Simulation summary

Calculations on YRbP<sub>4</sub>O<sub>12</sub> in P2<sub>1</sub>/c with DFT-r2SCAN yield a formation energy of -2.67 eV per atom.

With DFT-HSE06, we obtain for TaLi<sub>3</sub>Se<sub>4</sub> in C2/c a calculated least direct gap of 1.74 eV and a calculated band gap with spin-orbit coupling of 1.64 eV.

With DFT-r2SCAN, we obtain for Sn<sub>2</sub>Ga<sub>4</sub>PtCs in P4/mmm a shear modulus of 16 GPa and a Young's modulus of 41 GPa.

Calculations on HgP<sub>6</sub>ON<sub>10</sub> in C2/m with r2SCAN+rVV10 yield a density of 4.57 g/cm³, an energy above competing phases of -6 meV/atom and a cohesive energy of 4.62 eV/atom.